Task: estimate the HSE06 result for C on Si's site near the interface of nitrided SiO2 on the polar faces of 4H-SiC (1.9 Å into the amorphous SiO2 from interface 2, the C face, (000-1), of 4H-SiC against nitrided SiO2, at a site bonded to 4 O) (remark: one site in one model; shallow levels aren't counted; includes a wider rearrangement of the stack; its rebonding leaves an atom further out short of a bond; involves a charge that breaks a bond of the interface's own).
Answer: stable charge state q at E_F = E_V (4H-SiC) 2 e and stable charge state for E_F at the 4H-SiC conduction band minimum -2 e